Computed values

When ordered CdI₁.₅Cl₁.₅ (C2) ((001) in-plane biaxial strain of +1%) is calculated with sX-LDA, the computed band gap is 2.94 eV.
When Th₄N₄BrCl₃ (I4mm) is calculated with GGA-PBEsol, the longitudinal speed of sound in a polycrystal is 4.169 km/s, the transverse speed of sound in a polycrystal is 2.306 km/s and the elastic Debye temperature is 285.6 K.